Formula  Space group  Theory  Remark  Net moment [μB/atom]
NiTiSiO5  #11  r2SCAN+U  the magnetic order is undecided  0.25